Computed values

hybrid DFT (HSE06) predicts that a vacancy on the indium sublattice next to substitutional zirconium on the indium site in bixbyite indium oxide (space group Ia-3) (charge -1, spin 1/2, on the In site with 6 O at a mean 2.18 Å and the In site with 6 O at a mean 2.19 Å, about C1 symmetry, nucleus: In with 6 O at 2.06 to 2.30 Å, 2.3 Å from the atom with the most spin) (remark: this charge is never the stable one; the isotropic part lacks core polarization) has an A(¹¹⁵In) principal value (smallest in magnitude) of -139 MHz, an intermediate-magnitude principal value of the ¹¹⁵In hyperfine tensor of -141 MHz and a largest-magnitude principal value of the ¹¹⁵In hyperfine tensor of -146 MHz. HSE06 on r2SCAN+rVV10 geometries predicts that antipolar orthorhombic (Pbca) ZrO2 with Ba on 3.12% of the cation sites and Nb on 6.25% of the cation sites (stress-free, one quasi-random Zr29Nb2BaO64 cell) (remark: not checked against measurements) has a highest occupied level relative to that of the polar Pca2_1 phase, aligned at the anions of 0.09 eV and a CBM position referenced to the CBM of the polar Pca21 phase, using anion alignment of 0.00 eV. HSE06 ΔSCF on r2SCAN geometries predicts that a random atom in non-crystalline In-Zn oxide of metal composition In:Zn = 5:1 (pristine) (remark: not checked against measurements; a learned potential made the glass) has an O 1s core-level shift (CLS) from the mean O 1s binding energy of the defect-free film, averaged over the 16 sites with 3 In and 1 Zn nearest neighbours of 0.03 eV, an avg. ΔBE(O 1s) (18 sites bonded to 4 In, vs. mean O BE of the defect-free film) of 0.14 eV, a mean shift in Zn 2p core-electron binding energy (ΔCEBE) across 14 sites, measured from the zinc average in the defect-free film of 0.04 eV, a Zn 2p chemical shift with respect to the average Zn 2p binding energy in the defect-free film, lowest of 14 sites of -0.32 eV, a maximum ΔEB(Zn 2p) over 14 sites, referenced to the mean for Zn in the defect-free film of 0.48 eV and an intersite spread in the chemical shift of the Zn 2p photoelectron binding energy (1σ, 14 sites) of 0.22 eV. HSE06 (partly with r2SCAN force constants) + T-matrix and Boltzmann transport predicts that titanium at an interstitial site in 4H-silicon carbide (space group P63mc) (polytype 4H, +2 charge state, 2 unpaired electrons, without free-carrier scattering, defect density 1×10^20 cm^-3, averaged over all directions) (remark: the same calculation in r2SCAN missed its lab check on dopants that give free carriers; the defect's scattering is probably a little low; leaves out scattering by the defect's spin or reorientation; from a small supercell, whose images affect the defect strongly) has a phonon thermal conductivity degradation (T = 300 K) of 51 % and an excess thermal resistivity at 300 K of 2.2 m K/kW. LAK on r2SCAN geometries gives an O atom (of a hydroxyl; neighbours Zn at 2.00 Å (which has 5 O), In at 2.24 Å (6 O), In at 2.32 Å (6 O); H at 0.990 Å; 0.99 Å from the defect) at interstitial H (charge +1; as a hydroxyl; nearest metals Zn at 2.5 Å, In at 2.8 Å, In at 2.9 Å, In at 3.0 Å and In at 3.0 Å) in amorphous In-Ga-Zn-O (In:Ga:Zn = 10:1:1) (remark: such values missed their lab check; a learned potential made the glass; the structure isn't a minimum in HSE06; includes a lasting rearrangement of the glass) a NQCC C_Q for ¹⁷O of -6.03 MHz and an asymmetry parameter of the nuclear quadrupole interaction of 0.07. transition-state theory with Eckart tunneling on ωB97M-V//ωB97X-D3(BJ) gives the gas-phase formation of MoO(OH)4 and HCl from MoO(OH)3Cl and H2O by protonolysis (remark: this method missed its lab check on rates) a base-10 logarithm of the high-pressure-limit probability of reaction per collision at 100 °C of -6.1, a base-10 logarithm of the high-pressure-limit probability of reaction per collision at 200 °C of -5.8, a base-10 logarithm of the high-pressure-limit probability of reaction per collision at 300 °C of -5.6 and a base-10 logarithm of the high-pressure-limit probability of reaction per collision at 400 °C of -5.5. DFT (r2SCAN) gives In replacing Cu at the (211) twin in θ CuAl2 (Cu substitutional site, 3.1 Å off the boundary plane, 1 solute/0.74 nm²) (remark: not checked against measurements; a lower, rearranged form isn't counted) an E_seg relative to a substitutional site in bulk CuAl2 (negative if bound) of 0.40 eV. RPBE//r2SCAN+rVV10 gives the removal of one surface atom as H2O(g) on rearranged configuration of a-SiO2 with free surface OH after HCl adsorption at 2.8 molecules/nm² (1.45 nm² surface cell) (remark: not checked against measurements; a rebuilt layer, which a real surface needn't reach; an upper bound; one patch of a glass that a learned potential made) a lowest removal energy found among the sites, with any ligands supplied by the surface of 0.33 eV.